Computed values

PET-OMat-S+D3(BJ) (machine-learned potential) gives MgCd2Hg2Te5 (space group R3m) (-1% biaxial strain in the (0001) plane) (remark: without LO-TO splitting) a highest optical phonon frequency at Γ of 266 cm⁻¹. r2SCAN predicts that WCu2In (space group P4/mmm) has a cell volume per atom of 14.8 Å^3/atom. SOGGA predicts that BaRh3Ga2 (space group P6/mmm) has an enthalpy of formation of -0.59 eV atom⁻¹. PBEsol gives MgZr2Pd3 (space group P4/mmm) a cell volume per atom of 17.3 Å^3/atom. rVV10 predicts that WSTe (space group R3m) (+1% biaxial strain in the (0001) plane) (remark: without LO-TO splitting) has a highest optical phonon frequency at Γ of 374 cm⁻¹. SevenNet-0 (machine-learned potential) predicts that ZrIn2Al (space group I-4m2) has a lowest zone-center optical phonon frequency (negative if imaginary) of 72.40 cm⁻¹. PBEsol predicts that LiLuRuH6 (space group F-43m) has an ε(0) of 12.8. optB88-vdW gives AgCd2GaSe4 (space group I-42m) a cell volume per atom of 28.1 Å^3/atom. r2SCAN gives Nb2Ti2GeSi (space group P4mm) (remark: without LO-TO splitting) a highest optical phonon frequency at Γ of 404 cm⁻¹. vdW-DF-cx gives HfPtS2Se2 (space group C2/m) (remark: doubtful: the gap is so narrow that the bands may be crossed or inverted) a computed band gap of 0.10 eV. r2SCAN predicts that ScTi5 (space group P-62m) has a cell volume per atom of 18.3 Å^3/atom. HSE06 predicts that In2AlNSb2 (space group P3m1) (at 6 GPa) has a cell volume per atom of 23.6 Å^3/atom. HSE06 predicts that BaPbHfZrO6 (space group Cm) has a computed band gap of 4.78 eV. r2SCAN+D3(BJ) predicts that Si3GeTe4I4 (space group P1) (-1.5% biaxial strain in the (010) plane) has a strain energy of 1.467 meV/atom and an average in-plane stress (σxx + σyy)/2 (tensile > 0) of -0.449 GPa. r2SCAN predicts that SrTa2S5O (space group Cm) (+2% uniaxial strain along [001]) has a longest S–X distance (X = first-shell neighbor) of 2.504 angstrom and an average transverse strain of -0.418 %. SevenNet-l3i5 (machine-learned potential) gives Sr3BAsO3 (space group P63/mmc) (remark: without LO-TO splitting) a highest optical phonon frequency at Γ of 1124 cm⁻¹.